LaScGeO5 (space group C2/c), Zr substituting for La, 1 in 4 by HSE06 -> lattice parameter along the a axis 6.874 angstrom, cell parameter along the b axis 9.161 angstrom, lattice parameter c 7.318 angstrom, average nearest-neighbor distance at the 7-coordinate dopant site 2.394 angstrom, per-atom volume change ΔV/V0 -1.685 %
Pd3Au2Cu3 (space group Pmmm), Ni substituting for Pd (site 2 of 3), 1 in 12 by r2SCAN -> lattice parameter along the a axis 3.746 angstrom, cell parameter along the b axis 3.914 angstrom, lattice parameter c 7.757 angstrom, average nearest-neighbor distance at the 12-coordinate dopant site 2.651 angstrom, per-atom volume change ΔV/V0 -0.977 %
Fe3Ge (space group Fm-3m), Zn substituting for Ge, 1 in 8 by PBEsol -> lattice parameter along the a axis 5.636 angstrom, average nearest-neighbor distance at the 8-coordinate dopant site 2.462 angstrom, per-atom volume change ΔV/V0 0.228 %
Hf3TiS7Se (space group Cm) by r²SCAN+D3(BJ) -> lattice parameter along the a axis 13.35 angstrom, cell parameter along the b axis 3.596 angstrom, lattice parameter c 12.43 angstrom
PdSiS3 (space group C2/m) by r²SCAN+rVV10 -> lattice parameter along the a axis 14.01 angstrom, cell parameter along the b axis 3.403 angstrom, lattice parameter c 9.092 angstrom
Ti3Mo3Ru7 (space group R3m), hafnium substituting for molybdenum (next to 4 Mo and 12 Ru), 1 out of 12 by r2SCAN -> lattice parameter along the a axis 5.088 angstrom, lattice parameter c 26.38 angstrom, average nearest-neighbor distance at the 16-coordinate dopant site 3.038 angstrom, per-atom volume change ΔV/V0 0.874 %
Ti3Pt2Zn (space group Pmma), magnesium substituting for titanium (next to 6 Pt, 4 Ti and 2 Zn), 1 out of 12 by r2SCAN -> lattice parameter along the a axis 13.66 angstrom, cell parameter along the b axis 2.840 angstrom, lattice parameter c 4.768 angstrom, average nearest-neighbor distance at the 12-coordinate dopant site 2.815 angstrom, per-atom volume change ΔV/V0 0.431 %
orthorhombic LaGaO3 (space group Pnma), Ti substituting for La, 1 in 8 by r2SCAN -> lattice parameter along the a axis 5.487 angstrom, cell parameter along the b axis 7.750 angstrom, lattice parameter c 5.487 angstrom, average nearest-neighbor distance at the 8-coordinate dopant site 2.392 angstrom, per-atom volume change ΔV/V0 -1.330 %